DFT results

We ran RPBE on Al self-diffusion along the Σ3 (112)[1-10] symmetric tilt grain boundary in fcc Al (remark: the same calculation in r2SCAN missed its lab check) and found that its migration activation energy of Al monovacancies along [1-10] is 0.33 eV, its migration activation energy of Al monovacancies along [11-1] is 0.44 eV, its Al self-interstitial migration energy along [1-10] is 0.29 eV and its Al self-interstitial migration energy along [11-1] is 0.30 eV.

We ran r2SCAN+SOC + Boltzmann transport with a constant mean free path on TiP-type HfP (geometry optimized at the r²SCAN level) (remark: not checked against measurements) and found that its orbital MR (B ⊥ I, Bλ = 100 T nm, three-axis average) is 3.5 %, its orbital MR (B ⊥ I, Bλ = 1000 T nm, three-axis average) is 110 %, its longitudinal orbital magnetoresistance Δρ/ρ at Bℓ = 100 T nm, averaged over three axes is 1.6 % and its longitudinal orbital magnetoresistance Δρ/ρ at Bℓ = 1000 T nm, averaged over three axes is 29 %.

When the reaction SiH2Cl2(g) → SiHCl2* + H* (dissociative adsorption; SiHCl2 goes to the P atom and H to the Ge atom) at the two atoms of one dimer (bare Ge and bare P) on clean germanium (001) surface with a 2×1 reconstruction (periodic surface cell, 2.56 nm²) is calculated with r2SCAN+rVV10 (remark: not checked against measurements), the adsorption energy prior to reaction, negative for binding is -0.50 eV and the energy of reaction, from isolated reactants to product is -1.52 eV.

We ran PBE0-D3(BJ)//ωB97X-D3(BJ) on the gas-phase dissociative electron attachment e⁻ + ZrOF2 → ZrOF + F⁻ (remark: not checked against measurements) and found that its 0 K thermochemical threshold energy is 3.13 eV.

When O on N's site next to interstitial H in Si2N2O in Cmc21 (charge +1, spin 1/2, about C1 symmetry, nucleus: O with 2 Si at 1.60 to 1.65 Å, 2.34 Å from the atom with the most spin) is calculated with PBEsol on HSE06 geometries (remark: this charge is never the stable one), the ¹⁷O isotropic hyperfine coupling constant is -27.3 MHz, the anisotropic part b of the ¹⁷O hyperfine interaction (A∥ = a<sub>iso</sub> + 2b) is -5.50 MHz, the electric quadrupole interaction constant eQV_zz/h of O-17 is -5.14 MHz and the integrated spin magnetization in the atom's Voronoi volume is 0.034 electrons.

When 5-atom W cluster on the Rh(111) surface (lowest-energy structure found, unreacted with the surface) is calculated with DFT (PBEsol) (remark: the same calculation in r2SCAN+rVV10 missed its lab check; rests on an intact structure that is metastable against reacting with the surface), the island binding energy per atom with respect to well-separated adatoms (> 0 if bound) is 0.43 eV, the dissociation energy for loss of one atom as an isolated adatom is 0.71 eV, the energy per metal atom referenced to the bulk phase of the metal is 1.45 eV, the mean adsorption energy per atom relative to free atoms (positive = exothermic) is 7.70 eV and the fragmentation energy, N → 3 + 2 atoms, both fragments adsorbed is 1.55 eV.

We ran ωB97M-V//ωB97X-D3(BJ) on the gas-phase dissociative ionization e⁻ + Zr(OMe) → Zr⁺ + OCH3 + 2 e⁻ (remark: not checked against measurements; an atom's spin-orbit lowering may be too small) and found that its 0 K thermochemical threshold energy is 11.29 eV.

We ran HSE06-D3(BJ)//r2SCAN+rVV10 on the ligand transfer F* + SiCl2(CH3)2 → Cl* + SiFCl(CH3)2, which hands Cl to a top Al atom (originally bonded to 3 O and 3 F) on fluorinated α-Al<sub>2</sub>O<sub>3</sub>(0001) with 15.3 F/nm² (1.37 nm^2 surface supercell) (remark: not checked against measurements; a surface atom is also pulled from its site; the product has a lower form) and found that its energy of the separated products relative to the separated reactants is 2.75 eV and its energy of the desorbed gaseous product relative to its adsorbed state is 1.31 eV.

When a free pair of neutral sodium and yttrium atoms (ΔE = E<sub>pair</sub> − ΣE_atom, lowest electronic state identified) is calculated with scalar-relativistic PBE0 (remark: not checked against measurements), the interaction energy ΔE<sub>int</sub> at 3 Å is -0.176 eV.

When the band of the wag of NH2 bonded to Al (mixed with the rock of NH2 bonded to Al; the 2nd highest in wavenumber of 3 such; 2 modes per cell) on AlN(0001) with NH<sub>2</sub> and NH<sub>3</sub> coadsorbed in a 3:1 ratio and occupying all top-layer Al sites (supercell cross-section 1.0 nm²) is calculated with r2SCAN+rVV10 (remark: the slab has an unscreened polarization field), the assigned motion's contribution to the vibrational band is 48 %.

When the elementary step acac* + NH<sub>3</sub>* -> Hacac* + NH<sub>2</sub>* on the Ru(0001) surface (Hacac: acetylacetone (enol), acac: acetylacetonate) is calculated with RPBE//rev-vdW-DF2 (remark: a lower minimum lies just before the saddle), the energy barrier measured from the isolated adsorbed reactants is 1.14 eV.

We ran transition-state theory on r2SCAN+rVV10 on the reaction [C6H6N]* + Ru(EtCp)2 → EtCp* + [C6H6N]Ru(EtCp)* (Ru(EtCp)2 = bis(ethylcyclopentadienyl)ruthenium) at a full inhibitor layer of aniline (bound by aniline → C6H6N* + ½ H2; 4.5 per nm²), less one molecule per cell, on bare TiN(100) (1.78 nm² cell, gas at 10 Pa) (remark: not checked against measurements; a lower path may exist; from a constrained structure, not a true saddle; with estimated vibrations) and found that its log10 of the probability of reaction per gas-surface collision at 250 °C is -44.7.

When an O atom (neighbours Zn at 1.93 Å (which has 4 O), In at 2.01 Å (4 O), In at 2.08 Å (6 O)) in In-Ga-Zn oxide (amorphous, 10:1:1 metal atomic ratio) (no defects, quench #4, broadening = 1 eV, energy calibrated to expt. ZnO peak) is calculated with LAK with a full core hole on r2SCAN geometries (remark: such values missed their lab check; a learned potential made the glass), the onset energy of the oxygen K-edge NEXAFS spectrum at the 0.25 Mb level is 531.18 eV, the centre of gravity of the oxygen K-edge X-ray absorption spectrum over 528–548 eV is 538.44 eV, the O K-edge XANES peak energy (peak 1 of 3) is 534.1 eV, the O K-edge photoabsorption peak location (no. 2 of 3) is 538.1 eV and the E<sub>peak</sub> (O K-edge absorption, peak 3 of 3) is 542.6 eV.

We ran HSE06-D3(BJ)//r2SCAN+rVV10 on the reaction O-H* + Hf(NEtMe)4 → O-Hf(NEtMe)3* + HNEtMe (Hf(NEtMe)4 = tetrakis(ethylmethylamido)hafnium) at a full inhibitor layer of bis(dimethylamino)dimethylsilane (bound by SiMe2(NMe2)2 + H* → SiC4H12N* + C2H7N; 1.7 per nm²) on amorphous HfO<sub>2</sub> film surface with an areal OH density of 6.7/nm² (simulation cell cross-section 1.19 nm²) (remark: not checked against measurements; a surface atom is drawn up, over an unknown barrier; an unconfirmed saddle; one patch of a glass that a learned potential made) and found that its energy of the transition state with respect to the separated reactants is 0.68 eV, its surface reaction barrier starting from the adsorbed state is 1.82 eV and its ΔE<sub>TS</sub> = E<sub>TS</sub>(with inhibitor) − E<sub>TS</sub>(without inhibitor), best site on each surface is 2.87 eV.

When hydrogen interstitial defect in a-Ga-Zn-O, Ga/Zn = 2/1 (q = -1, H–Ga = 1.64 Å, H–Zn = 1.82 Å, nearest O at 2.72 Å from H) is calculated with r2SCAN meta-GGA (remark: a learned potential made the glass; this method's wavenumbers just missed their lab check), the highest hydrogen mode frequency, harmonic is 1633 1/cm and the Bader charge of H is -0.45 e.

We ran r2SCAN+rVV10//rev-vdW-DF2 on the dissociation of adsorbed CHOH into adsorbed COH and H on the Ni/Si-terminated NiSi(111) surface (remark: not checked against measurements) and found that its reaction energy at infinite separation of the adsorbed species is 0.26 eV.